Calculations on a (001)-oriented film of TaNiB₂ (thickness ~8 Å, Fe replacing the outermost Ni atoms) with DFT-PBEsol yield a mean distance to the nearest neighbour of 1.987 Å, a height between the outermost atoms of 6.761 Å and a distance from a replaced site to the nearest atom of the rest of the film of 2.065 Å. Calculations on a (001) slab of B-Ta₂O₅ in C2/c, monoclinic (thickness t = 10.7 Å) with DFT-r2SCAN yield a mean distance to the nearest neighbour of 1.863 Å, a distance between the film's outermost nuclei of 11.87 Å and a shortest distance between two atoms of 1.736 Å. Calculations on a (010) slab of NbVP₂ in Imm2, orthorhombic (thickness t = 4.9 Å) with DFT-PBE yield a mean distance to the nearest neighbour of 2.391 Å, a distance between the film's outermost nuclei of 3.299 Å and a shortest distance between two atoms of 2.331 Å. With DFT-PBEsol, we obtain for a (111) slab of vacancy-ordered double perovskite Rb₂WCl₆ (thickness t = 22.7 Å) a mean distance to the nearest neighbour of 2.602 Å, a distance between the film's outermost nuclei of 19.86 Å and a shortest distance between two atoms of 2.360 Å. With PBE+D3(BJ), we obtain for a 2D form of HfSSe in P6₃mc, hexagonal (3-layer-thick film) a mean distance to the nearest neighbour of 2.603 Å, a height between the outermost atoms of 15.78 Å and a mean spacing of the layers of 6.263 Å. With DFT-PBE, we obtain for a (112̄0) slab of V₂MnCoSb₂ in R3m, rhombohedral (thickness t = 4.1 Å) (remark: doubtful) a mean distance to the nearest neighbour of 2.194 Å, a distance between the film's outermost nuclei of 2.849 Å and a shortest distance between two atoms of 1.877 Å. With DFT-PBEsol, we obtain for a (110) slab of CoAgAl₂ in P4/mmm, tetragonal (thickness t = 6.0 Å) a mean distance to the nearest neighbour of 2.515 Å, a distance between the film's outermost nuclei of 4.143 Å and a shortest distance between two atoms of 2.372 Å. Calculations on a (101̄0) slab of RhPt in R3̄m, rhombohedral (thickness t = 6.3 Å) with DFT-PBEsol yield a mean distance to the nearest neighbour of 2.632 Å, a distance between the film's outermost nuclei of 5.286 Å and a shortest distance between two atoms of 2.583 Å. Calculations on the (100) surface of RuO2 in P42/mnm (11.2 Å film) with DFT-PBEsol yield a mean distance to the nearest neighbour of 1.917 Å, a distance between the film's outermost nuclei of 10.88 Å and a shortest distance between two atoms of 1.888 Å. Calculations on a (110) slab of RuCoAl₂ in P4/mmm, tetragonal (thickness t = 4.1 Å) with DFT-PBEsol yield a mean distance to the nearest neighbour of 2.429 Å, a distance between the film's outermost nuclei of 2.209 Å and a shortest distance between two atoms of 2.399 Å. Calculations on a (001) slab of NaCl-type HfC (thickness t = 6.9 Å) with DFT (LDA) yield a mean distance to the nearest neighbour of 2.236 Å, a distance between the film's outermost nuclei of 4.536 Å and a shortest distance between two atoms of 2.204 Å. Calculations on a (112̄0) slab of CdZrCSe in P3m1, trigonal (thickness t = 8.0 Å) with DFT-PBE yield a mean distance to the nearest neighbour of 2.300 Å, a distance between the film's outermost nuclei of 6.088 Å and a shortest distance between two atoms of 2.083 Å.